We ran LAK ΔSCF on r2SCAN geometries on an N atom (bonded to 5 Ti at 2.05 to 2.17 Å; 3.5 Å from the defect's centre; in the electrode's outer plane) at Al on Hf's site (3.1 Å into the amorphous HfO2 from the electrode's outer plane) in a stack of amorphous HfO2 film with TiN(001) top and bottom electrodes and 5.2 × 10¹⁴ cm⁻² of extra oxygen (remark: atoms' shifts narrowly missed their lab check; one small model of the interface; the stack has a lower, rebuilt form; includes a wider rearrangement of the stack) and found that its N 1s chemical shift relative to the same atom in the absence of the defect is -0.16 eV.
When a free-standing (001) film of 6 cation layers cut from polar orthorhombic (Pca21) Hf0.5Zr0.5O2 (polar axis c, Hf and Zr in alternate planes, with 1 HCl taken up on each face per 26 Å² cell, faces named by its polarization as cut) is calculated with r2SCAN+rVV10 (remark: not checked against measurements; the film left that phase as it relaxed, and what it became depends on the search), the mean bond length of Cl bound to 1 cation (at the polarization's positive face) is 2.47 Å, the mean Bader charge of Cl bound to 1 cation (at the polarization's positive face) is -0.65 e, the average bond length of 2-fold coordinated O at the positive polar surface is 1.94 Å, the average Bader charge of O_2c on the P+ surface is -1.18 e, the average bond length of 4-fold coordinated O at the positive polar surface is 2.20 Å and the average Bader charge of O_4c on the P+ surface is -1.37 e.